orthorhombic NbTa₂Si₆ in C222 was studied in optB86b-vdW, where its near-Fermi-level density of states (DOS, window half-width ≈ 0.2 eV) equals 0.372 states/eV per atom. Within DFT-PBE, tetragonal NiZrSi₂ in P4/mmm (on the lattice of TiNiSi2) is found to have a near-Fermi-level density of states (DOS, window half-width ≈ 0.2 eV) of 0.402 states/eV per atom, an average vF of 5.156 10⁵ m/s and a maximum atom-resolved spin moment of 0.000 Bohr magnetons.